## ScSb2FeO6 [R3m, #160]
GGA-PBEsol results
density ρ: 5.305 g/cm³
avg. NN distance rNN: 1.977 Å
unit cell dimension a: 5.720 Å
c: 14.59 Å
avg. NN distance at the Sb site (6 neighbors): 2.528 Å

## Cu2AlGaO4 [Imm2, #44], (001) biaxial strain, ε = -1%
r²SCAN results
atomic volume: 10.3 A^3/atom